[PET-MAD-S 1.6 (machine-learned potential)] ordered In0.75Al0.25As0.5Sb0.5(11-20) [P3m1], t_film = 6.6 Å: surface energy = 0.46 J/m²
[hybrid DFT (HSE06)] Ag1 Cl6 Co1 Rb2(10-10) [P-3m1], t_film = 17.8 Å: mean nearest-neighbour distance = 2.528 Å, slab thickness d between the centres of the outermost atoms = 15.94 Å, minimum distance between any two atoms = 2.266 Å
[HSE06+D3] In2Te3 (indium(III) telluride) [C2/m], ultrathin sheet, layer count 1: electron affinity χ = 3.84 eV
[DFT-PBEsol] MnB2 (manganese diboride) [P6/mmm], N on the B site, 1/16 substitution: energy of substitution = 2.01 eV
[DFT (LDA)] ordered W0.5Mo0.5S0.25Te1.75 [P1], Bi on the Te site (site 6 of 7), 1/14 substitution (remark: doubtful): total magnetic moment per cell = 0.333 μB, maximum site-projected spin moment = 0.091 μB
[AM05] Ta1 Ti1 W2(110) [F-43m], t_film = 9.0 Å (remark: doubtful: it includes the strain energy of another functional's geometry): surface energy = 2.97 J/m²
[N12-SX] cubic perovskite strontium metasilicate: calculated largest E_g near the Fermi energy = 5.287 eV, calculated HOMO-LUMO gap = 5.287 eV
[DFT (r2SCAN)] Co1 Ni2 Si4 Ti2 [P3m1], neutral Ni-on-Co antisite, 36-atom simulation cell: average outward relaxation of the first-neighbor shell around the defect = 0.027 Å, maximum host-atom displacement Δr_max = 0.036 Å
[DFT (r2SCAN)] V3GeO8 [Immm]: DOS near E_F (about ±0.4 eV) = 0.241 states/eV per atom, spin polarisation in the vicinity of the Fermi level = 99.82 %, maximum site-projected spin moment = 1.089 μB
[DFT-PBEsol] Cs2 Po5(001) [C2/m], t_film = 10.6 Å: electron affinity χ = 2.93 eV
[DFT-PBEsol] Ba2 Ir3 O9 [I23], Y on the Ba site, 1/4 substitution: DOS near E_F (about ±0.4 eV) = 0.651 states/eV per atom
[r2SCAN-L] Au1 Sb1 Sn4(001) [C2/c], t_film = 11.8 Å (remark: doubtful: it includes the strain energy of another functional's geometry): surface energy = 0.37 J/m²
[DD-PBE0] elpasolite Rb2NaAlF6 [Fm-3m], Pb substituting for Al, 1 in 4: calculated largest E_g near the Fermi energy = 4.403 eV, calculated HOMO-LUMO gap = 4.183 eV, total magnetic moment per cell = 1 μB, maximum site-projected spin moment = 0.441 μB
[PET-OMat-S (machine-learned potential)] Mg1 Sc6 Sn1 [P-6m2]: elastic stiffness c44 = 37.43 GPa, largest normal-mode wavenumber at the simulation cell's Brillouin-zone center = 236.5 cm^-1, ν_VRH = 0.247, polycrystalline P-wave velocity = 5.250 km/s, shear sound speed (polycrystalline) = 3.042 km/s, θ_D^el = 351.2 K
[HSE12] FeRhPd [P4/nmm], (110) surface, 3.8 Å film: calculated E_gap = 0.00 eV
[DFT (r2SCAN)] Cu2 Mg1 Zn10 [P-1], Co on the Cu site (site 2 of 2), 1/4 substitution (remark: doubtful: the k-mesh, or the interpolation on it, may be too coarse): a-axis length = 5.062 Å, b lattice parameter = 6.454 Å, c = 6.714 Å
[optB88-vdW] Al4 Mg1 Sr1(10-10) [P6/mmm], t_film = 8.0 Å (remark: doubtful): work function φ = 4.62 eV
[PET-MAD-S 1.6 (machine-learned potential)] Ba4 In1 Mg1 [P4/mmm] (remark: without LO-TO splitting): maximum zone-center phonon frequency (no LO-TO splitting) = 157 cm^-1
[hybrid DFT (HSE06)] Al1 Pd3 Sc2 [P-3m1], neutral Pd vacancy (next to 1 Al, 6 Pd and 7 Sc), 48-atom simulation cell: DOS near E_F (about ±0.4 eV) = 0.446 states/eV per atom
[r2SCAN+D3(BJ)-ATM] Fr2 I5 Tl3 [C2/m]: mean atomic volume = 50.3 Å³/atom
[DFT (r2SCAN)] Ge3 La2 Mg6 [P-62m]: heat of formation = -0.49 eV per atom
[r2SCAN+D3(BJ)] Nb2 Pd1 S4 Se2 [C2/m], ultrathin sheet, 2-layer: work function φ = 5.44 eV
[hybrid DFT (HSE06)] Ag1 F6 Re1 [R-3], neutral F interstitial, 32-atom simulation cell: DOS near E_F (about ±0.4 eV) = 0.057 states/eV per atom, spin polarisation in the vicinity of the Fermi level = 98.61 %, total magnetic moment per cell = 7 μB, maximum site-projected spin moment = 1.140 μB
[hybrid DFT (HSE06)] SrCaSn2O6 [Pmn21], V substituting for Sn, 1 in 8: calculated largest E_g near the Fermi energy = 3.017 eV, calculated HOMO-LUMO gap = 3.017 eV, total magnetic moment per cell = 1 μB, maximum site-projected spin moment = 0.855 μB